With PET-OMat-S (machine-learned potential), we obtain for La2LuNiAl3Ge2 in Amm2 a formation energy of -0.69 eV atom⁻¹.
With WC, we obtain for Sc6SnGeS4 in C2/m a DOS within ~0.4 eV of EF of 0.553 states/eV per atom.
Calculations on tetragonal FrCuF3 (francium copper fluoride) in I4/mcm, #140 with EV93 yield a reflectivity R(λ = 589 nm) of 0.926 %, an index of refraction at 589 nm of 1.015, an imaginary part of the refractive index at 589 nm of 0.194, an index of refraction at 193 nm of 1.701 and an imaginary part of the refractive index at 193 nm of 0.073.
Calculations on tetragonal Mg2ZnCdS3Se in P4/mmm, #123 with rMS-RPBEl (remark: doubtful: the cell and its end members may not have kept one structure) yield an E_mix (ref. Mg2Cd2S3Se and Mg2Zn2S3Se, both P4/mmm) of 23.03 meV/atom.
Calculations on a phosphorus substitutional on oxygen in orthorhombic ScOF in Pnma, #62 (substituted fraction x = 1/16) with PBEsol yield a net spin magnetic moment per cell of 1 μ_B and a largest local magnetic moment (spin contribution) of 0.461 μ_B.
With rev-vdW-DF2, we obtain for TaCl3Br in C2/m a bulk modulus B0 of 19 GPa.
Calculations on the (010) surface of NbV2W3Mo6 in Cmmm (9.4 Å film) with PBEsol yield an E_surf of 3.82 J/m².
Calculations on an aluminum substitutional on boron (site 2 of 2) in β-NiB4O7 (substituted fraction x = 1/16) with HSE06 yield a calculated E_LUMO − E_HOMO of 4.707 eV, a net spin magnetic moment per cell of 8 μ_B and a largest local magnetic moment (spin contribution) of 1.754 μ_B.
Calculations on Bi substituting for Te (next to 4 Cd) in Cd2Zn2SeTe3 in P-4m2 (1 in 12) with r2SCAN yield a unit-cell parameter a of 4.357 angstrom, a c of 12.73 angstrom, a mean dopant–neighbour distance over the 4 closest atoms of 2.838 angstrom and a per-atom volume change ΔV/V0 of 0.216 %.
Calculations on tetragonal intermetallic Ca4ZrPd5 in P4/mmm, #123 with rev-vdW-DF2 (remark: doubtful: it includes the strain energy of another functional's geometry) yield a formation energy of -0.70 eV atom⁻¹.
Calculations on a (010)-oriented film of Ge9C (with a thickness of about 8 Å) with HSE06 (remark: doubtful: this k-mesh is coarse for a metal) yield an E_vac − E_VBM of 4.85 eV.
With MGGAC, we obtain for a mercury substitutional on indium in pyrochlore In2Ge2O7 (substituted fraction x = 1/8) a net spin magnetic moment per cell of 1.015 μ_B and a largest local magnetic moment (spin contribution) of 0.113 μ_B.
Calculations on tetragonal BaSrO2 (barium strontium oxide) in P4/mmm, #123 with LDA yield a bulk modulus B0 of 93 GPa.
With r2SCAN, we obtain for a (11-20)-oriented surface of rhombohedral BaTiF6 (barium titanium fluoride) in R-3m, #166 (t_film = 7.4 Å) an E_vac − E_VBM of 9.63 eV.
With PBEsol, we obtain for rhombohedral Ga4AlP3As2 in R3m, #160 (remark: without LO-TO splitting) a highest Γ-point phonon frequency of 422 1/cm.
Calculations on a (110)-oriented surface of monoclinic K2VBr6 (potassium vanadium bromide) in C2/m, #12 (t_film = 11.7 Å) with r2SCAN+SOC yield a magnetic moment per atom of 0.11 μB per atom.
With LDA, we obtain for tetragonal intermetallic Zr2InAl in I-4m2, #119 (remark: doubtful: it includes the strain energy of another functional's geometry) a formation energy of -0.37 eV atom⁻¹.
Calculations on Ir3Ge in I4/mcm with r2SCAN yield a unit-cell parameter a of 5.290 angstrom, a c of 8.197 angstrom, a density of 18.80 g/cm3, a mean nearest-neighbor separation of 2.523 angstrom and a mean interatomic distance between germanium and its 8 nearest neighbouring atoms of 2.564 angstrom.
With LDA, we obtain for the neutral titanium self-interstitial in trigonal TiPt4Se5Te5 in P3m1, #156 (45-atom simulation cell) a DOS within ~0.4 eV of EF of 0.482 states/eV per atom, a net spin magnetic moment per cell of 0.001 μ_B and a largest local magnetic moment (spin contribution) of 0.002 μ_B.
Calculations on the rhombohedral Ti2NAs(11-20) surface in R3m, #160 (t_film = 6.3 Å) with HSE06 yield a DOS within ~0.2 eV of EF of 0.356 states/eV per atom.
With r2SCAN+SOC, we obtain for a (111)-oriented film of intermetallic NbW (with a thickness of about 7 Å) a workfunction of 3.41 eV.
Calculations on a neutral lanthanum monovacancy (site 3 of 3) in tetragonal intermetallic SrLa3Au4 in P4/mmm, #123 (32-atom simulation cell) with AM05 yield a DOS within ~0.4 eV of EF of 0.804 states/eV per atom.
Calculations on the monoclinic FrAsH(010) surface in C2/m, #12 (t_film = 8.6 Å) with HSE06 yield a calculated band gap of 0.22 eV.
Calculations on the tetragonal intermetallic Zr2AuZn(110) surface in P4/mmm, #123 (t_film = 6.6 Å) with PBEsol yield a DOS within ~0.2 eV of EF of 1.106 states/eV per atom.
With HSE06, we obtain for trigonal CdHg5Se6 (cadmium mercury selenide) in P31m, #157 a formation energy of -0.37 eV atom⁻¹.
Calculations on Sr substituting for Ba in Ba2NiSbO6 in I4/mmm (1 in 6) with SG4 (remark: doubtful: the average over energy may be far from the value at the Fermi level itself, and can even change the other way) yield a DOS within ~0.4 eV of EF of 0.382 states/eV per atom.
With PBEsol, we obtain for the (001) surface of NbFeGe in Pnma (10.5 Å film) (remark: doubtful) a DOS within ~0.2 eV of EF of 0.885 states/eV per atom, a spin polarisation near the Fermi level of -5.75 % and a largest local magnetic moment (spin contribution) of 2.227 μ_B.
Calculations on keithconnite (Pd20Te7) with BEEF-vdW (remark: doubtful: it includes the strain energy of another functional's geometry) yield a formation energy of -0.27 eV atom⁻¹.
Calculations on tetragonal intermetallic Ru4RhAl5 in P4/mmm, #123 with mBEEF (remark: doubtful: it includes the strain energy of another functional's geometry) yield a formation energy of -0.93 eV atom⁻¹.
Calculations on orthorhombic Sn2Pb3STe4 in Imm2, #44 with PET-MAD-S 1.6 (machine-learned potential) yield a shear modulus (VRH average) of 16.36 GPa, a modulus of elasticity (Hill average) of 42.14 GPa, a largest normal-mode wavenumber at the simulation cell's Brillouin-zone center of 171.4 1/cm, a VRH Poisson's ratio of 0.288, a longitudinal sound speed in the polycrystalline material of 2.787 km/s and a S-wave velocity of the polycrystalline material of 1.520 km/s.
With DD-RSH-CAM, we obtain for a neutral germanium monovacancy in tetragonal ScGeNbO6 in P42nm, #102 (36-atom simulation cell) a calculated E_LUMO − E_HOMO of 3.071 eV, a net spin magnetic moment per cell of 4 μ_B and a largest local magnetic moment (spin contribution) of 0.868 μ_B.
Calculations on an iridium substitutional on cobalt in hexagonal SrCo3Ge2 (strontium cobalt germanide) in P6/mmm, #191 (substituted fraction x = 1/18) with rev-vdW-DF2 yield a DOS within ~0.4 eV of EF of 0.895 states/eV per atom.